{"compound": "tetragonal ScSbO₄", "space_group": "I4₁md", "method": "r2SCAN+rVV10", "density [g/cm³]": 5.43, "energy above competing phases [meV/atom]": 23, "cohesive energy [eV/atom]": 5.67}
{"compound": "tetragonal Cu₂Li₄SbAsS₈", "space_group": "P4̄", "method": "an optimally tuned hybrid with spin-orbit coupling", "calculated band gap [eV]": 2.6}
{"compound": "rhombohedral Co₂Fe₃MnSi₂", "space_group": "R3m", "method": "DFT (r2SCAN)", "shear modulus [GPa]": 115, "Young's modulus [GPa]": 297}
{"compound": "orthorhombic MgSi₂O₅(010) surface", "space_group": "Pnna", "method": "DFT (r2SCAN)", "remark": "perhaps lowered by a distortion", "surface energy [J/m2]": 1.3}
{"compound": "orthorhombic Ni₁₁Zn₂O₁₃", "space_group": "Immm", "method": "r2SCAN+U", "density [g/cm³]": 6.81, "energy above competing phases [meV/atom]": 18}
{"compound": "Ca11CdW2O12F12", "space_group": "P1", "method": "derived from HSE06, and from the study of self-trapping (r2SCAN+rVV10, with the carrier's self-interaction removed), with any spin-orbit correction", "calculated band gap, with any spin-orbit shift, less the depth of the self-trapped hole's level [eV]": 2.21}
{"compound": "monoclinic Ga₄Hf₁₂Y₆N₉", "space_group": "C2/m", "method": "DFT (r2SCAN)", "formation energy [eV/atom]": -1.3}
{"compound": "orthorhombic Nb₁₁TaSi₁₁B", "space_group": "Amm2", "method": "DFT (PBEsol)", "bulk modulus [GPa]": 202}